Computed values

HSE06 predicts that the barium strontium calcium telluride Ba₂SrCaTe₄ in I4/mmm (remark: doubtful: it includes the strain energy of another functional's geometry) has an excess enthalpy over a mechanical mixture of P4/mmm BaSrTe₂ and P4/mmm BaCaTe₂ of -1.096 meV per atom.